* C13H14F3NO3 (P21): r2SCAN+rVV10 N 2p PDOS per atom integrated over occupied states 3.8, VBM-referenced center of mass of the occupied N 2p partial DOS -5.94 eV, F 2p PDOS per atom integrated over occupied states 5.1, VBM-referenced center of mass of the occupied F 2p partial DOS -6.51 eV
* Pd6Cu2In (#12): r2SCAN In 5p PDOS per atom integrated over occupied states 2.1, indium 5p band centre (filled states only, Fermi level at zero) -3.75 eV
* Na2TlSbS4 (#114): r2SCAN+rVV10 Tl 6s PDOS per atom integrated over occupied states 1.9, VBM-referenced center of mass of the occupied Tl 6s partial DOS -3.77 eV, Tl 6p PDOS per atom integrated over occupied states 1.0, Sb 5s PDOS per atom integrated over occupied states 1.3, VBM-referenced center of mass of the occupied Sb 5s partial DOS -10.55 eV, Sb 5p PDOS per atom integrated over occupied states 2.5
* C14H14N2NiO5S2 (#2): r2SCAN+rVV10 C 2p PDOS per atom integrated over occupied states 2.6, VBM-referenced center of mass of the occupied C 2p partial DOS -5.69 eV, O 2p PDOS per atom integrated over occupied states 4.8, VBM-referenced center of mass of the occupied O 2p partial DOS -4.17 eV, S 3p PDOS per atom integrated over occupied states 3.8, VBM-referenced center of mass of the occupied S 3p partial DOS -3.16 eV
* C8H7CuF3N4O4S (Cc): r2SCAN+rVV10 F 2p PDOS per atom integrated over occupied states 5.1, VBM-referenced center of mass of the occupied F 2p partial DOS -6.60 eV
* Na2Cu7O2(SeO3)4Cl4 (#2): r2SCAN+U O 2p PDOS per atom integrated over occupied states 5.0, VBM-referenced center of mass of the occupied O 2p partial DOS -3.17 eV
* Na4CdPt3O8 (#12): r2SCAN Cd 4d PDOS per atom integrated over occupied states 9.9, VBM-referenced center of mass of the occupied Cd 4d partial DOS -7.98 eV, Pt 5d PDOS per atom integrated over occupied states 7.9, VBM-referenced center of mass of the occupied Pt 5d partial DOS -3.33 eV, O 2p PDOS per atom integrated over occupied states 5.0, VBM-referenced center of mass of the occupied O 2p partial DOS -3.92 eV
* AgTe2F11 (#46): r2SCAN F 2p PDOS per atom integrated over occupied states 5.5, VBM-referenced center of mass of the occupied F 2p partial DOS -5.12 eV
* Mo8P5 (Pm): r2SCAN Mo 4d PDOS per atom integrated over occupied states 5.4, molybdenum 4d band centre (filled states only, Fermi level at zero) -3.03 eV, P 3p PDOS per atom integrated over occupied states 3.3, phosphorus 3p band centre (filled states only, Fermi level at zero) -5.27 eV
* CaNiCoO(PO4)2 (Pm): r2SCAN+U Ni 3d PDOS per atom integrated over occupied states 8.1, VBM-referenced center of mass of the occupied Ni 3d partial DOS -2.84 eV, Co 3d PDOS per atom integrated over occupied states 6.8, VBM-referenced center of mass of the occupied Co 3d partial DOS -4.83 eV, P 3p PDOS per atom integrated over occupied states 1.0, VBM-referenced center of mass of the occupied P 3p partial DOS -5.38 eV
* La2Zn3Al (Imm2): r2SCAN La 5d PDOS per atom integrated over occupied states 2.5, lanthanum 5d band centre (filled states only, Fermi level at zero) -1.55 eV, La 4f PDOS per atom integrated over occupied states 0.1, lanthanum 4f band centre (filled states only, Fermi level at zero) -1.16 eV, Zn 3d PDOS per atom integrated over occupied states 9.9, zinc 3d band centre (filled states only, Fermi level at zero) -7.20 eV
* La2Au4Al3Si (#115): r2SCAN La 5d PDOS per atom integrated over occupied states 2.3, lanthanum 5d band centre (filled states only, Fermi level at zero) -2.37 eV, La 4f PDOS per atom integrated over occupied states 0.2, lanthanum 4f band centre (filled states only, Fermi level at zero) -2.00 eV, Au 5d PDOS per atom integrated over occupied states 9.5, gold 5d band centre (filled states only, Fermi level at zero) -5.50 eV
* BaRuGaP (#129): r2SCAN Ga 4p PDOS per atom integrated over occupied states 2.1, gallium 4p band centre (filled states only, Fermi level at zero) -2.37 eV, P 3p PDOS per atom integrated over occupied states 3.8, phosphorus 3p band centre (filled states only, Fermi level at zero) -4.26 eV
* Na2MgSnSe4 (#5): r2SCAN+rVV10 Sn 5s PDOS per atom integrated over occupied states 1.2, VBM-referenced center of mass of the occupied Sn 5s partial DOS -7.56 eV, Sn 5p PDOS per atom integrated over occupied states 2.1, Se 4p PDOS per atom integrated over occupied states 5.0, VBM-referenced center of mass of the occupied Se 4p partial DOS -1.54 eV
* Mo5Al22 (Fdd2): r2SCAN Mo 4d PDOS per atom integrated over occupied states 5.8, molybdenum 4d band centre (filled states only, Fermi level at zero) -2.15 eV, Al 3p PDOS per atom integrated over occupied states 2.1, aluminum 3p band centre (filled states only, Fermi level at zero) -4.26 eV
* Zr3NbRu4 (Pmmm): r2SCAN Zr 4d PDOS per atom integrated over occupied states 2.9, zirconium 4d band centre (filled states only, Fermi level at zero) -3.23 eV, Nb 4d PDOS per atom integrated over occupied states 4.0, niobium 4d band centre (filled states only, Fermi level at zero) -3.36 eV, Ru 4d PDOS per atom integrated over occupied states 7.3, ruthenium 4d band centre (filled states only, Fermi level at zero) -3.15 eV
* SnBr4 (#14): r2SCAN+rVV10 Sn 5s PDOS per atom integrated over occupied states 1.2, VBM-referenced center of mass of the occupied Sn 5s partial DOS -7.53 eV, Sn 5p PDOS per atom integrated over occupied states 1.8, Br 4p PDOS per atom integrated over occupied states 5.3, VBM-referenced center of mass of the occupied Br 4p partial DOS -1.21 eV
* Ba2Zn3Ge5 (#72): r2SCAN Ge 4p PDOS per atom integrated over occupied states 3.4, germanium 4p band centre (filled states only, Fermi level at zero) -3.04 eV
* AgPd4Te8 (F-43m): r2SCAN+rVV10 Ag 4d PDOS per atom integrated over occupied states 9.8, silver 4d band centre (filled states only, Fermi level at zero) -4.98 eV, Pd 4d PDOS per atom integrated over occupied states 9.1, palladium 4d band centre (filled states only, Fermi level at zero) -4.09 eV, Te 5s PDOS per atom integrated over occupied states 1.8, tellurium 5s band centre (filled states only, Fermi level at zero) -11.74 eV
* Ca3Sb2 (P-3m1): r2SCAN+rVV10 Sb 5s PDOS per atom integrated over occupied states 1.8, VBM-referenced center of mass of the occupied Sb 5s partial DOS -8.56 eV, Sb 5p PDOS per atom integrated over occupied states 5.0, VBM-referenced center of mass of the occupied Sb 5p partial DOS -1.67 eV
* Rb2PaAt6 (#225): r2SCAN+rVV10 Rb 4p PDOS per atom integrated over occupied states 6.0, VBM-referenced center of mass of the occupied Rb 4p partial DOS -11.99 eV, Pa 6d PDOS per atom integrated over occupied states 2.5, VBM-referenced center of mass of the occupied Pa 6d partial DOS -3.77 eV, Pa 5f PDOS per atom integrated over occupied states 1.9, VBM-referenced center of mass of the occupied Pa 5f partial DOS -0.78 eV
* TiMoCrMn (#216): r2SCAN Ti 3d PDOS per atom integrated over occupied states 2.9, titanium 3d band centre (filled states only, Fermi level at zero) -1.85 eV, Mo 4d PDOS per atom integrated over occupied states 5.3, molybdenum 4d band centre (filled states only, Fermi level at zero) -2.70 eV, Cr 3d PDOS per atom integrated over occupied states 5.2, chromium 3d band centre (filled states only, Fermi level at zero) -1.69 eV
* BaCo(CO3)F2 (P63): r2SCAN+U O 2p PDOS per atom integrated over occupied states 4.9, VBM-referenced center of mass of the occupied O 2p partial DOS -3.90 eV, F 2p PDOS per atom integrated over occupied states 5.8, VBM-referenced center of mass of the occupied F 2p partial DOS -3.03 eV
* LaMgPd4Ga2 (#166): r2SCAN La 5d PDOS per atom integrated over occupied states 2.0, lanthanum 5d band centre (filled states only, Fermi level at zero) -2.17 eV, La 4f PDOS per atom integrated over occupied states 0.2, lanthanum 4f band centre (filled states only, Fermi level at zero) -1.99 eV, Pd 4d PDOS per atom integrated over occupied states 9.4, palladium 4d band centre (filled states only, Fermi level at zero) -3.45 eV